Computed values

r²SCAN+rVV10 predicts that UCuCsS4 (space group P21/m) has a spin polarization P of the electric current of -43 %.